gaseous RuF6, name: ruthenium hexafluoride
functional: B2GP-PLYP-D3(BJ)//ωB97X-D3(BJ)
remark: not checked against measurements; a ground state's spin is unsure; the ion may have a lower form
adiabatic ionization potential: 13.81 eV

a-MoO3 with 4.1 OH/nm² (Mo native oxide model), tricarbonyl(trimethylenemethane)ruthenium adsorbed on a full inhibitor layer of acetic acid (bound by AcOH + OH* → C2H3O2* + H2O; 4.1 per nm²), less one molecule per cell,, 1.46 nm² periodic slab, gas held at 10 Pa
functional: transition-state theory on HSE06-D3(BJ)//r2SCAN+rVV10
remark: not checked against measurements; a structure isn't fully relaxed; one patch of a glass that a learned potential made; the reference layer relaxed to a lower form; with estimated vibrations
log10 θ_mol,eq (fractional, non-reactive) at 250 °C: -8.9

diamond cubic Si (Fd-3m), interstitial As, net spin 1 μB at charge 0 and 0 μB at charge -1
functional: r2SCAN
remark: such values missed their lab check
ΔE_rel at q = 0, initial geometry q = -1: 0.10 eV
ΔE_rel at q = -1, initial geometry q = 0: 0.11 eV

YMgCu4 (F-43m)
functional: HSE06
remark: not checked against measurements
combined area of the spin-up and spin-down Fermi surfaces: 23.6 Å⁻²
mean Fermi velocity vF: 7.06 ×10⁵ m/s
N(EF): 0.337 states/(eV atom)

amorphous In-Ga-Zn oxide (In:Ga:Zn = 1:1:2), O atom (bonded to 1 In, 1 Ga and 2 Zn; 3.52 Å from the defect) at an O vacancy (charge 0; the missing O was bonded to 2 In and 2 Zn; nearest metals Zn at 1.7 Å, In at 1.7 Å, In at 2.3 Å, Zn at 3.0 Å and Ga at 3.5 Å)
functional: r2SCAN
remark: such values missed their lab check; a learned potential made the glass; the structure isn't a minimum in HSE06; the sign means little, as η is near 1
¹⁷O C_Q: -3.57 MHz
electric field gradient asymmetry parameter: 0.90

C interstitial at the asymmetric 22° (10 -9 -1 7)/(5 -11 6 7) grain boundary in hcp Ru, number 9 of 101 candidate sites, most stable first, ranked by a machine-learned force field, solute areal density 0.84 nm⁻²
functional: PBEsol + Landauer transport
remark: the same calculation in r2SCAN missed its lab check on pure metals' clean boundaries; it moved off that site as it relaxed
RA_doped − RA_clean: 0 fΩ m²
RA: 0.667 fΩ m²
mean electron reflectivity seen from the (10 -9 -1 7) grain: 50.7 %
mean electron reflectivity seen from the (5 -11 6 7) grain: 51.9 %
area-normalised Landauer conductance, G/A: 0.7691 ×10¹⁵ S/m²

Re2C (P63/mmc)
functional: r2SCAN + SOC
remark: not checked against measurements
a-axis ρ₀λ figure of merit in the constant-mean-free-path approximation: 16.1 ×10⁻¹⁶ Ω m²
ρ₀λ product along c (constant mean free path approximation): 6.88 ×10⁻¹⁶ Ω m²
orientation-averaged ρ₀λ figure of merit in the constant-mean-free-path approximation: 11.1 ×10⁻¹⁶ Ω m²

HF on Si-terminated CoSi2(111)
functional: detailed balance with unit sticking on rev-vdW-DF2
remark: this method missed its lab check on binding energies
desorption rate constant at 200 °C, log10(k/s⁻¹): 11.8
desorption rate constant at 300 °C, log10(k/s⁻¹): 12.0
desorption rate constant at 400 °C, log10(k/s⁻¹): 12.2

a-InGaZnO (In:Ga:Zn = 4:2:3), O atom (bonded to 2 In, 1 Ga and 1 Zn at 1.90 to 2.53 Å), undefected host, quenched structure no. 3
functional: HSE06 on r2SCAN geometries
remark: such values missed their lab check; a learned potential made the glass
¹⁷O C_Q: 3.31 MHz

isolated Cu adatom at the B-type step (triangular microfacet) on Al(111)
functional: RPBE
remark: the same calculation in r2SCAN+rVV10 missed its lab check on barriers
diffusion barrier for hops on the terrace above the step: 0.043 eV
ledge diffusion barrier, hopping at the foot of the step: 0.395 eV
interlayer hopping barrier Ea, upper step edge → lower terrace: 0.267 eV
ESB for a descending hop (descent transition state relative to terrace transition state): 0.182 eV
step-edge exchange barrier for downward transport, referenced to the adatom at the upper edge: 0.029 eV
Ehrlich–Schwoebel barrier for exchange (step-descent saddle energy minus terrace saddle energy): -0.056 eV

OSG (SiCOH) with one methyl group per Si atom (modeled as Si22C22O33H66), reaction Si-CH3 + HCl → Si-Cl + CH4 of one molecule with one Si-CH3 bond, one bond selected for low E_product, r = 1.85 Å, θ(Si–C–X) = 110°/111°/112°, nearest neighbors of attacked Si: 2 O and 2 C, of leaving C: 3 H and 1 Si
functional: PBE0-D3(BJ) on r2SCAN+rVV10 geometries
remark: the same calculation in r2SCAN+rVV10 missed its lab check on reaction energies; the glass is a bond-switching model
final-state energy relative to the free reactant molecule and pristine glass (by-product in the gas phase, negative if exoergic): -1.19 eV

aqueous cleavage of the Si-F bond of Si(SiH3)3-F (a cluster model of silicon after a halogen's etch) by HO2⁻ (keeping its O-O bond), 3 extra explicit H2O, [etchant] = 1 M, associative pathway
functional: ωB97M-V/SMD//B3LYP-D4
remark: this method missed its lab check
free energy of the pre-reaction complex with respect to the isolated reactants at 25 °C: 14.7 kJ mol⁻¹
Gibbs free energy of the first transition state (Si-O bond formation) relative to the separated reactants at 25 °C: 32.1 kJ mol⁻¹
Gibbs free energy of the intermediate (adduct) relative to the separated reactants at 25 °C: -32.4 kJ mol⁻¹
ΔG_TS2 relative to the free reactants (Si-F breaking, T = 25 °C): 3.2 kJ mol⁻¹
Gibbs free energy of the product complex relative to the separated reactants at 25 °C: -17.0 kJ mol⁻¹

substitutional N on the O site in the TiN(001)/m-HfO2(010)/TiN(001) metal–insulator–metal stack, interface #1, 4.3 Å from the electrode's outermost atomic layer, in the monoclinic phase of HfO2, CN = 3 (Hf), 9.4×10¹³/cm²
functional: LAK
remark: one site in one model; includes another atom's leaving its site; includes a wider rearrangement of the stack; another form of the defect shifts it differently; only its sign was checked against measurements
shift of the metal/oxide barrier for electrons (positive toward higher effective work function): 0.89 eV

the gas-phase dissociative ionization e⁻ + Mo(OH) → Mo + OH⁺ + 2 e⁻
functional: CCSD(T)//ωB97X-D3(BJ)
remark: not checked against measurements
thermochemical threshold at 0 K: 16.50 eV

an isolated pair of neutral Ca and Ag atoms, lowest electronic state found, relative to the separate atoms
functional: scalar-relativistic ωB97M-V
remark: not checked against measurements
V(r = 2 Å): 1.857 eV
V(r = 2.2 Å): 0.337 eV
V(r = 2.4 Å): -0.459 eV

prereaction complex for the ligand exchange MoO2F2(g) + Al(CH3)2Cl(g) → MoO2ClF(g) + Al(CH3)2F(g), multiplicity = 1
functional: PW6B95-D3(BJ)//ωB97X-D3(BJ)
remark: not checked against measurements
H(298 K) − ΣH(free reactants, 298 K): -94.5 kJ mol⁻¹

amorphous form of InGaZnO4, O atom (neighbours Ga at 1.89 Å (which has 4 O), Ga at 2.05 Å (5 O), In at 2.32 Å (5 O), In at 2.35 Å (5 O); 2.8 Å from the defect) at an O vacancy (charge 0; the missing O was bonded to 3 In and 1 Zn; nearest metals Zn at 1.6 Å, In at 1.6 Å, In at 2.3 Å, In at 2.5 Å and Ga at 3.6 Å)
functional: r2SCAN
remark: not checked against measurements; a learned potential made the glass; with the core hole its sign may differ
initial-state chemical shift of the O 1s binding energy from its mean in the defect-free film: 0.44 eV
initial-state O 1s core-level shift (CLS) from the same atom's binding energy in the pristine structure: 0.30 eV

the reaction MoO(NH2)Cl* → MoO(NH2)* + Cl* on Mo/N-terminated β-Mo2N(001)
functional: rev-vdW-DF2
remark: this method missed its lab check
transition-state energy relative to the adsorbed reactant: 0.05 eV

a-InGaZnO (In:Ga:Zn = 2:1:1), In atom (neighbours O at 2.03, 2.04, 2.14, 2.24 and 2.34 Å; nearest metal Ga at 3.03 Å), undefected host, quenched structure no. 6
functional: r2SCAN ΔSCF
remark: not checked against measurements; a learned potential made the glass
In 3d core-level binding energy shift relative to the In average in the defect-free film: -0.01 eV

methyl-functionalized amorphous SiO2 (model of SiOCH) with 2.8 Si-CH3/nm² and 1.4 OH/nm², reaction O-H* + Ru(tmm)(CO)3 → O-Ru(CO)3(tmm·H)* (Ru(tmm)(CO)3 = tricarbonyl(trimethylenemethane)ruthenium) at a full inhibitor layer of (dimethylamino)dimethyl(3,3,3-trifluoropropyl)silane (bound by SiMe2(C2H4CF3)(NMe2) + H* → SiC5H10F3* + C2H7N; 0.7 per nm²), 1.45 nm² periodic slab, gas held at 10 Pa
functional: transition-state theory on HSE06-D3(BJ)//r2SCAN+rVV10
remark: not checked against measurements; an unconfirmed saddle; one patch of a glass that a learned potential made; the slab may have a lower form; with estimated vibrations
log10 of the surface reaction rate constant relative to the adsorbed state, k in s⁻¹, T = 250 °C: -8.3

wurtzite AlN with Be on 6.25% of the cation sites and compensating vacancies on 2.08% of the N sites, stress-free, one quasi-random Al45Be3N47 cell, uniform polarization reversal through the layered hexagonal structure
functional: r2SCAN
remark: the same calculation in r2SCAN+rVV10 missed its lab check; real films switch at far lower fields
forward intrinsic coercive field (maximum-slope estimate from the switching path): 28.5 MV/cm
intrinsic Ec from the steepest slope of the path (backward): 28.4 MV/cm

fluorine substituting for oxygen in amorphous gallium zinc oxide with Ga:Zn = 1:5, oxygen position formerly bound to four zinc atoms at 1.96, 2.00, 2.02 and 2.03 Å, Fermi level at the bottom of the conduction band, relative to half a molecule each of F2 and O2
functional: HSE06 (relaxed in HSE06)
remark: a learned potential made the glass; not checked against measurements; one site in one model
formation energy at charge +1: -0.43 eV

the gas-phase dissociation CoCl2(PH3) → CoCl2 + PH3
functional: B2GP-PLYP-D3(BJ)//ωB97X-D3(BJ)
remark: not checked against measurements
BDE(0 K): 0.70 eV

gaseous SiMeCl2, name: dichloro(methyl)silicon
functional: PBE0-D3(BJ)//ωB97X-D3(BJ)
remark: this method's mean absolute error is over its lab check's limit
electron affinity E(optimized neutral) − E(optimized anion): 2.05 eV